Compound & Case & Functional & Si(central)–O(leaving) Wiberg index & Intrinsic atomic orbital (IAO) charge on the Si center [e] & Partial charge on the leaving oxygen from intrinsic atomic orbital analysis [e] \\
\hline
first intermediate in the aqueous cleavage of the Si-O bond of Si(OSiH$_3$)F$_2$-OSiH$_3$ (a cluster model of SiO$_2$) by acid hydrolysis with H$_3$O⁺ & 1 further explicit water, etchant at 1 mol/L, associative path; at this point: adduct & ωB97M-V/SMD//B3LYP-D4 & 0.74 & 2.01 & -1.02 \\